Simulation summary

When Se<sub>5</sub>Te (space group #5) (-3% (010) biaxial strain) is calculated with SevenNet-l3i5+D3(BJ) (machine-learned potential), the elastic strain energy is 7.011 meV atom⁻¹ and the mean in-plane normal stress in the tension-positive convention is -1.400 GPa.